DFT-PBEsol predicts that monoclinic Ge2 Pb2 Sc1 Ta1 (space group C2, #5) (under biaxial strain of +4.5% in the (100) plane) has an electronic density of states near the Fermi level (within about 0.2 eV) of 0.491 states/eV per atom.
PBE+SOC predicts that löllingite-type RuAs2 (under uniaxial strain of +1.5% in the [010] direction, other dimensions fixed) has an E(ε) − E(0) of 4.221 meV per atom and a uniaxial stress (+ tensile, − compressive) of 5.156 GPa.
PET-OMAD-S (machine-learned potential) predicts that hcp Cu (under biaxial strain of +1% in the (0001) plane) (remark: without LO-TO splitting) has a top zone-centre optical mode of 255 cm⁻¹.
PET-MAD-S 1.6+D3(BJ) (machine-learned potential) predicts that tetragonal Ge1 S2 (space group P42/nmc, #137) (under biaxial strain of -4.5% in the (001) plane) has an E(ε) − E(0) of 39.39 meV per atom and a mean in-plane stress σ_∥ (positive = tensile) of -6.690 GPa.